Simulation summary

Crystal & Space group & Case & Theory & Remark & Result \\
\hline
vanadium diselenide & - & 2D slab & HLE16 & - & ionization energy 7.24 eV \\
O16 Sn1 Ti3 Zr4 & Pmm2 & - & DFT-r2SCAN & - & volume 11.9 Å³/atom \\
Mo4BSi & P4/mcc & (101) surface, 3.7 Å film & DFT-r2SCAN & - & density of states within about 0.2 eV of the Fermi level 0.552 states/eV per atom \\
Bi1 Br6 In1 Tl2 & R3 & Cl$_{\mathrm{Br}}$ (site 2 of 2), 1 of 18 replaced & PET-OMAD-S (machine-learned potential) & - & substitution energy -0.20 eV \\
Bi1 Cu2 O2 Se2 Y1 & P4mm & Ti$_{\mathrm{Y}}$, 1 of 4 replaced & MS0 & doubtful: it includes the strain energy of another functional's geometry & substitution energy 2.53 eV \\
HfZr2Zn3 & P4/mmm & (110) surface, 7.0 Å film & PET-OMat-S (machine-learned potential) & - & surface energy 1.57 J/m2 \\
inverse Heusler Mn2CoGa & F-43m & Cu substituting for Mn (next to 4 Co and 4 Mn), 1 in 16 & DFT-PBEsol & doubtful & density of states within about 0.4 eV of the Fermi level 0.627 states/eV per atom; spin polarisation near the Fermi level 36.81 %; net spin moment of the cell 10.68 μB; largest spin moment on one atom 2.644 μB \\
Mo1 Si1 Ta1 (100) & Pnma & 10.2 Å thin film & DFT-PBEsol & - & work function 3.69 eV \\
Pb3 S2 Se1 (100) & P2$_{1}$/m & 14.6 Å thin film & LAK & - & computed smallest direct gap 1.156 eV \\
Mo2Al & P-3m1 & (10-11) surface, 8.8 Å film & DFT-PBEsol & - & surface energy 2.60 J/m2 \\
ordered Zr$_{0.5}$Ti$_{0.5}$Fe & P4/mmm & - & DFT-PBEsol & - & volume 13.8 Å³/atom \\
Ni3O8 & R-3 & S substituting for O (4-fold site), 1 in 24 & DFT-r2SCAN & not the ground state & lattice constant a 6.698 Å; lattice constant c 8.031 Å; mean distance from the doped site to its nearest neighbour 1.592 Å; change in volume per atom 3.697 % \\